| formula | case | method | Mo-S distance [Å] | Mo-F distance (center to ligand) [Å] | F-Mo-F angle [degrees] | F-Mo-S angle [degrees] |
|---|---|---|---|---|---|---|
| gaseous MoSF2⁻ | quartet, anion of: difluorosulfidomolybdenum | ωB97X-D3(BJ) | 2.177 | 1.931 | 123 | 118 |